Simulation summary

free-standing (001) slab of tetragonal (P42/nmc) HfO2 with 4 cation layers, Miller indices referred to a 3.6 × 3.6 × 5.2 Å cell, 2 H2O adsorbed per 25 Å² surface cell on each side | r2SCAN+rVV10 (remark: this method missed its lab check; the film left that phase as it relaxed, and what it became depends on the search) | ΔE_ads per H2O vs. the bare slab (exothermic if negative) -1.594 eV
Pca2_1 Hf0.5Zr0.5O2 (001) slab in vacuum (8 cation layers), polar along c, Hf and Zr ordered in alternate layers, positive face carrying 1 extra OH⁻ and negative face 1 extra H⁺ per 26 Å² | HSE06 on r2SCAN+rVV10 geometries (remark: not checked against measurements; rough, as the bare film leaves this phase) | formation energy per pair of surface charges from the clean film and H2O (negative when energetically favoured) -0.811 eV
Pca2_1 ZrO2 (011) slab in vacuum (4 cation layers), c-axis polarization, per 38 Å² cell: 1 extra F⁻ on the positive side, 1 F in place of O on the negative side | PBEsol on r2SCAN+rVV10 geometries (remark: not checked against measurements; rough, as the bare film leaves this phase) | reaction energy ΔEr of the bare film with HF, releasing H2O, per pair of charges placed on the faces (negative if exothermic) -1.513 eV
a free-standing (0001) film of 3 cation layers cut from wurtzite (P63mc) GaN, 2×2 cell, with 3 × (OH⁻ added on the positive face and H⁺ added on the negative face) per 35 Å² cell | PBEsol on r2SCAN+rVV10 geometries (remark: not checked against measurements; rough, as the bare film leaves this phase) | formation energy per pair of surface charges from the clean film and H2O (negative when energetically favoured) -2.326 eV